Calculated properties

Compound  Functional  Remark  Result
lone Cu adatom on the Co-alloyed Ta(110) surface, with Co in 25% of top-layer sites  DFT-PBEsol  the added element's arrangement is assumed  distance to the nearest Ta atom (at the easiest hop's saddle) 2.49 Å; height above the clean surface's outermost atom (at the easiest hop's saddle) 2.04 Å; Bader charge (at the easiest hop's saddle) -0.35 e; magnitude of its Hirshfeld spin moment (at the easiest hop's saddle) 0.00 μB
single Rh atom adsorbed on the bare Ta-terminated θ-TaN(0001) surface  rev-vdW-DF2  -  distance to the nearest Ta atom (at its lowest site) 2.52 Å; height above the clean surface's outermost atom (at its lowest site) 1.88 Å; Bader charge (at its lowest site) -0.84 e; magnitude of its Hirshfeld spin moment (at its lowest site) 0.00 μB
isolated Cu adatom on 2 ML of pseudomorphic Ta on W(110)  r²SCAN+rVV10  the added element's arrangement is assumed  distance to the nearest Ta atom (at the easiest hop's saddle) 2.52 Å; height above the clean surface's outermost atom (at the easiest hop's saddle) 2.05 Å; Bader charge (at the easiest hop's saddle) -0.35 e; magnitude of its Hirshfeld spin moment (at the easiest hop's saddle) 0.00 μB